Calculated properties

formula & symmetry & case & measured & functional & remark & result \\
\hline
CuAu-ordered GaAlN$_{2}$ & P$\bar{4}$m2 & at 12 gigapascals & - & GGA-PBEsol & - & cell volume per atom 10.3 Å^3/atom \\
Ta$_{4}$CuAu$_{2}$ & Cmmm & - & - & GGA-PBEsol & - & electronic density of states near the Fermi level (within about 0.2 eV) 0.759 states/eV per atom; G$_{Hill}$ 95.68 GPa; E$_{VRH}$ 250.3 GPa; isotropic Poisson ratio (VRH) 0.308; polycrystalline P-wave velocity 4.509 km s⁻¹; isotropic aggregate V$_{S}$ 2.374 km s⁻¹ \\
HfVI$_{6}$ & C2/m & +1.5% (0001) biaxial strain & - & rVV10 & - & highest zone-center phonon frequency of the computed cell 202.8 1/cm; maximum local spin moment 2.495 μB; E$_{strained}$ − E$_{unstrained}$ 1.616 meV atom⁻¹; average of the two in-plane principal stresses (tension taken as positive) 0.446 GPa \\
AlScN$_{2}$ & P$\bar{4}$m2 & - & - & GGA-PBEsol & - & frequency of the lowest Γ-point optical mode (negative values denote imaginary frequencies) 268.6 1/cm; mean phonon thermal conductivity κ$_{ph}$ at a temperature of 300 K 82.18 W m⁻¹ K⁻¹; lattice thermal conductivity κ$_{⊥}$ (normal to c) at 300 K 94.73 W m⁻¹ K⁻¹; direction-averaged lattice contribution to the thermal conductivity at 300 K with every element isotopically pure 82.24 W m⁻¹ K⁻¹ \\
MgZn5Te6 & P3m1 & - & - & r²SCAN+D3(BJ) & - & calculated bandgap 1.83 eV \\
rhombohedral graphite (carbon) & - & -0.8% (0001) biaxial strain & unstrained C (diamond, Fd-3m): highest zone-centre phonon = 1332 cm⁻¹ (single crystal, Raman) & rev-vdW-DF2 & without LO-TO splitting & maximum zone-center phonon frequency (no LO-TO splitting) 1603 1/cm \\
AgCuGa$_{2}$O$_{4}$ & P$\bar{6}$m2 & - & - & PET-OMat-S (machine-learned potential) & without LO-TO splitting & maximum zone-center phonon frequency (no LO-TO splitting) 697 1/cm \\
copper germanium sulfide (Cu$_{2}$GeS$_{3}$) & Imm2 & -0.75% [010] uniaxial strain & - & GGA-PBEsol & - & electronic density of states near the Fermi level (within about 0.2 eV) 0.099 states/eV per atom; E$_{strained}$ − E$_{unstrained}$ 0.354 meV atom⁻¹; uniaxial tensile stress (negative in compression) -0.826 GPa \\
MgNb2Ru3 & P4/mmm & - & - & HISS & - & frequency of the lowest Γ-point optical mode (negative values denote imaginary frequencies) 106.3 1/cm \\
B$_{2}$NP & P$\bar{4}$m2 & +0.8% (001) biaxial strain & - & PET-OMat-S (machine-learned potential) & - & E$_{strained}$ − E$_{unstrained}$ 1.701 meV atom⁻¹; average of the two in-plane principal stresses (tension taken as positive) 3.887 GPa \\
Hg$_{2}$Zn$_{3}$S$_{2}$Se$_{3}$ & R3m & - & - & PET-OMat-S (machine-learned potential) & without LO-TO splitting & maximum zone-center phonon frequency (no LO-TO splitting) 300 1/cm \\
MgTi$_{2}$Sn & P4/mmm & constrained to the MgSc$_{2}$Sn lattice & - & r²SCAN & - & mean nearest-neighbour (NN) spacing 3.132 Å; mean bond length between the Ti site and its 12 nearest neighbours 3.158 Å \\
RbKNaBi & F$\bar{4}$3m & - & - & GGA-PBEsol & - & polycrystalline P-wave velocity 2.438 km s⁻¹; isotropic aggregate V$_{S}$ 1.334 km s⁻¹; Debye temperature from elastic constants 134.7 K \\
In$_{3}$Al$_{2}$P$_{5}$ & R3m & - & - & GGA-PBEsol & - & K$_{0}$ 74 GPa \\
LiCuGa$_{2}$Se$_{4}$ & I$\bar{4}$ & - & - & HISS & - & calculated E$_{g}$^dir 2.569 eV \\
Ca$_{2}$La$_{2}$Ir & P4/mmm & - & - & PET-OMAD-S (machine-learned potential) & - & cell volume per atom 36.0 Å^3/atom \\